Task: estimate the r2SCAN meta-GGA result for Li3Tl in Fm-3m, cubic.
Answer: color coordinate L* 87, a* value 6, CIE 1976 b* coordinate 41 and C* (CIELAB color) 42